{"compound": "Cl-terminated monoclinic HfO2(-111) (2.3 terminal and 6.9 bridging Cl nm⁻²)", "system": "butanethiol adsorbed, 1.31 nm² cell", "method": "r2SCAN+rVV10", "remark": "not checked against measurements; includes the strain of a crowded layer", "molecular adsorption energy, E(surface + molecule) − E(surface) − E(molecule) [eV]": -0.53}
{"compound": "SiOC(CH3)(CHC(CH3)(O)) adsorbed on Ni/Si-terminated NiSi(111)", "method": "rev-vdW-DF2", "remark": "this method missed its lab check; the surface itself rearranges", "formation energy ΔEf with respect to gaseous CH4, H2O, SiH4 and H2 [eV]": 3.00}
{"compound": "CH3N(C)CH2C(CH)O adsorbed on Ni(111)", "method": "rev-vdW-DF2", "smallest bond length between C of the adsorbate and Ni of the surface [Å]": 1.83, "smallest bond length between O of the adsorbate and Ni of the surface [Å]": 1.91, "largest C-N bond length inside the adsorbate [Å]": 1.48, "longest carbon-carbon bond length in the adsorbate [Å]": 1.54, "adsorbate C–O bond length [Å]": 1.31}
{"compound": "one silver atom on an unsupported, defect-free monolayer of 1T-ZrS2", "method": "r2SCAN+rVV10", "remark": "not checked against measurements; may not be converged", "cross-layer diffusion barrier starting at the landing site [eV]": 2.95}
{"compound": "near-interfacial V_O defect with one F atom added, a-Al2O3 on a-InGaZnO4", "system": "2.0 Å into the amorphous Al2O3 from interface 2", "method": "HISS", "remark": "one site in one model; a lower structure may be missing; not checked against measurements", "reaction energy for defect passivation using F2 molecules as source or sink of atoms, Fermi level at the middle of the amorphous InGaZnO4 band gap (exothermic negative) [eV]": -3.34, "defect passivation energy using HF precursor, 1/2 H2 released, mid-gap Fermi level of amorphous InGaZnO4 (negative = energy released) [eV]": -0.30}
{"compound": "beta-trisilicon tetranitride", "system": "substitutional Au impurity at the Si site (Au_Si), charge +1, spin 1, about C1 symmetry, nucleus: Si with 4 N at 1.70 to 1.77 Å, 1.77 Å from the atom with the most spin", "method": "PBEsol on HSE06 geometries", "integrated spin magnetization in the atom's Voronoi volume [electrons]": 0.004}
{"compound": "the gas-phase dissociative ionization e⁻ + BF(NH2)2 → BF(NH2) + NH2⁺ + 2 e⁻", "method": "PBE0-D3(BJ)//ωB97X-D3(BJ)", "remark": "not checked against measurements", "thermodynamic threshold (T = 0 K) [eV]": 16.51}
{"compound": "dissociative attachment process e + WCl6 → Cl⁻ + WCl5 in the gas phase", "method": "ωB97M-V//ωB97X-D3(BJ)", "remark": "not checked against measurements", "thermodynamic threshold (T = 0 K) [eV]": -1.73}